Computed values

amorphous antimony-tellurium-sulfur (7 at.% Sb, 79 at.% Te and 14 at.% S) by r2SCAN+rVV10 (remark: a learned potential made the glass) => density 5.458 g/cm³, Young's modulus 18.9 GPa, mean coordination 2.30, mean bond length 2.758 Å, formation energy 0.0836 eV/atom
amorphous Sb39Ge21Te40 by r2SCAN+rVV10 (remark: a learned potential made the glass) => density 5.790 g/cm³, Young's modulus 26.8 GPa, mean coordination 2.93, mean bond length 2.797 Å, formation energy 0.0706 eV/atom